We ran r²SCAN+rVV10 on r²SCAN geometries on one impact of a neutral 25 eV H atom on bare MgO(100) (incident along the normal, aimed at a point 0.1 Å from the highest Mg atom, on a line that passes 0.10 Å from Mg at the top and 0.09 Å from O 2.1 Å below the top, slab at 0 K, at the moment of the greatest force on the projectile) (remark: not checked against measurements; the pseudopotentials make the closest collision's repulsion too high; one trajectory, not a mean) and found that its potential energy U, with U = 0 for the slab at rest and the projectile infinitely far away is 23.57 eV.
We ran HSE06 on r²SCAN geometries on a Ga atom (bonded to 4 O at 1.84 to 1.89 Å) in non-crystalline Ga2O3 (no defects, quench #5) (remark: such values missed their lab check; a learned potential made the glass) and found that its nuclear quadrupole coupling constant C_Q of ⁷¹Ga is -14.1 MHz.
When Be on Ga's site next to interstitial H in CuAu-I ordered InGaAs2 (P-4m2) (In and Ga in alternate (001) planes (the real alloy is mostly random), charge 0, atom: As with 1 H at 1.53 Å, 1 Ga at 2.47 Å and 2 In at 2.64 Å, 1.5 Å from the defect) is calculated with r²SCAN ΔSCF (remark: such values missed their lab check; one k-point can split like atoms by about 0.3 eV), the change in arsenic 3d binding energy from its perfect-crystal value is 0.53 eV, the initial-state component of the arsenic 3d XPS chemical shift, referenced to the defect-free host is 0.36 eV and the screening contribution to the As 3d binding-energy shift with respect to the pristine crystal is 0.17 eV.
When Ti/Ru(0001) (single adatom, 1.5% biaxial compression) is calculated with transition-state theory on PBEsol with r²SCAN+rVV10's prefactor (remark: not checked against measurements), the k_hop per path along the easiest direction (T = 25 °C) is 1.4e+06 s⁻¹, the k_hop per path along the easiest direction (T = 100 °C) is 2.8e+07 s⁻¹, the k_hop per path along the easiest direction (T = 250 °C) is 8e+08 s⁻¹ and the k_hop per path along the easiest direction (T = 400 °C) is 5.2e+09 s⁻¹.